With r2SCAN + harmonic transition-state theory, we obtain for dangling bond on a silicon atom with two nitrogen and one oxygen nearest neighbors, in the vicinity of the Si2N2O/Si(001) interface (3.4 Å into the amorphous Si2N2O from interface 2, total charge 0, reaction: Si-H + H′2 → Si-H′ + HH′) (remark: one path at one site in one model; only H's modes are counted; no tunnelling; not checked against measurements) a kinetic isotope effect on the forward rate, hydrogen over deuterium (at 125 °C) of 1.6, a kinetic isotope effect on the forward rate, hydrogen over deuterium (at 400 °C) of 1.8, a kinetic isotope effect on the reverse rate, hydrogen over deuterium (at 125 °C) of 1.6 and a kinetic isotope effect on the reverse rate, hydrogen over deuterium (at 400 °C) of 1.8. With r2SCAN + harmonic transition-state theory, we obtain for oxygen vacancy near the a-HfO2/a-SiO2 interface (1.5 Å into the amorphous SiO2 from interface 1, total charge +1, reaction: H in the O vacancy → the vacancy + H on a nearby anion) (remark: one path at one site in one model; more than one step, with one saddle converged; only H's modes are counted; no tunnelling; not checked against measurements) a kinetic isotope effect on the forward rate, hydrogen over deuterium (at 125 °C) of 2.0, a kinetic isotope effect on the forward rate, hydrogen over deuterium (at 400 °C) of 1.7, a kinetic isotope effect on the reverse rate, hydrogen over deuterium (at 125 °C) of 3.8 and a kinetic isotope effect on the reverse rate, hydrogen over deuterium (at 400 °C) of 2.4. With r2SCAN + harmonic transition-state theory, we obtain for an N dangling bond bonded to two Si and one Ga, close to the interface of Si3N4 on polar Al0.25Ga0.75N faces (1.4 Å into the amorphous Si3N4 from interface 1, the metal face, (0001), of Al0.25Ga0.75N against Si3N4, total charge +1, reaction: N-H + H on an anion → bare N + H2) (remark: one path at one site in one model; a lower spin state wasn't relaxed; only H's modes are counted; no tunnelling; not checked against measurements) a kinetic isotope effect on the forward rate, hydrogen over deuterium (at 125 °C) of 7.3, a kinetic isotope effect on the forward rate, hydrogen over deuterium (at 400 °C) of 3.0, a kinetic isotope effect on the reverse rate, hydrogen over deuterium (at 125 °C) of 1.8 and a kinetic isotope effect on the reverse rate, hydrogen over deuterium (at 400 °C) of 1.7. Calculations on regular hafnium-oxygen bond near the interface of amorphous HfO2 on amorphous InGa3Zn2O8 (3.0 Å into the amorphous HfO2 from interface 1, total charge 0, reaction: among the atoms of Hf-O + HF, a step that breaks O-Hf, O-H, O-Hf, O-Hf, Hf-O, Hf-O and Hf-F and forms Zn-O, O-Hf, O-Hf, O-Hf, O-Hf, O-Hf, O-H, Hf-F, Hf-O, Hf-F and Hf-O) with r2SCAN + harmonic transition-state theory (remark: one path at one site in one model; a more direct path may be much lower; may include a change elsewhere in the stack; more than one step, with one saddle converged; only H's modes are counted, with one too many at the saddle; no tunnelling; not checked against measurements) yield a kinetic isotope effect on the forward rate, hydrogen over deuterium (at 125 °C) of 1.3, a kinetic isotope effect on the forward rate, hydrogen over deuterium (at 400 °C) of 1.2, a kinetic isotope effect on the reverse rate, hydrogen over deuterium (at 125 °C) of 1.2 and a kinetic isotope effect on the reverse rate, hydrogen over deuterium (at 400 °C) of 1.2. With r2SCAN + harmonic transition-state theory, we obtain for an O vacancy near the interface of Hf0.5Zr0.5O2/SiO2 on Si(001) (0.1 Å into the amorphous SiO2 from interface 2, the first interface of SiO2 with Hf0.5Zr0.5O2, total charge 0, reaction: the O vacancy + H2 → 2 H on its cations) (remark: one path at one site in one model; only H's modes are counted; no tunnelling; not checked against measurements) a kinetic isotope effect on the forward rate, hydrogen over deuterium (at 125 °C) of 2.1, a kinetic isotope effect on the forward rate, hydrogen over deuterium (at 400 °C) of 2.0, a kinetic isotope effect on the reverse rate, hydrogen over deuterium (at 125 °C) of 1.5 and a kinetic isotope effect on the reverse rate, hydrogen over deuterium (at 400 °C) of 1.4. With r2SCAN + harmonic transition-state theory, we obtain for an N dangling bond (backed by two Si) near the interface of nitrided SiO2 on Si(001) (1.9 Å into the amorphous SiO2 from interface 2, total charge +1, reaction: N-H → bare N + H in a nearby bond) (remark: one path at one site in one model; a carrier stays in the bands, so the reacting atoms have another charge; only H's modes are counted; no tunnelling; not checked against measurements) a kinetic isotope effect on the forward rate, hydrogen over deuterium (at 125 °C) of 5.4, a kinetic isotope effect on the forward rate, hydrogen over deuterium (at 400 °C) of 2.8, a kinetic isotope effect on the reverse rate, hydrogen over deuterium (at 125 °C) of 2.5 and a kinetic isotope effect on the reverse rate, hydrogen over deuterium (at 400 °C) of 1.8. Calculations on oxygen vacancy near the a-ZrO2/a-SiO2 interface (1.2 Å into the amorphous ZrO2 from interface 1, total charge +2, reaction: H in the O vacancy + H on a nearby anion → the vacancy + H2) with r2SCAN + harmonic transition-state theory (remark: one path at one site in one model; an end point may not be fully relaxed; only H's modes are counted, with one too many at the saddle; no tunnelling; not checked against measurements) yield a kinetic isotope effect on the forward rate, hydrogen over deuterium (at 125 °C) of 1.7, a kinetic isotope effect on the forward rate, hydrogen over deuterium (at 400 °C) of 1.3, a kinetic isotope effect on the reverse rate, hydrogen over deuterium (at 125 °C) of 0.9 and a kinetic isotope effect on the reverse rate, hydrogen over deuterium (at 400 °C) of 1.1. Calculations on a Si dangling bond (backed by two C and one N) near the interface of nitrided SiO2 on 4H-SiC(11-20) (0.6 Å into the 4H-SiC from interface 1, total charge 0, reaction: Si-H + H2O → Si-OH + H2) with r2SCAN + harmonic transition-state theory (remark: one path at one site in one model; only H's modes are counted; no tunnelling; not checked against measurements) yield a kinetic isotope effect on the forward rate, hydrogen over deuterium (at 125 °C) of 4.4, a kinetic isotope effect on the forward rate, hydrogen over deuterium (at 400 °C) of 2.6, a kinetic isotope effect on the reverse rate, hydrogen over deuterium (at 125 °C) of 2.2 and a kinetic isotope effect on the reverse rate, hydrogen over deuterium (at 400 °C) of 2.1.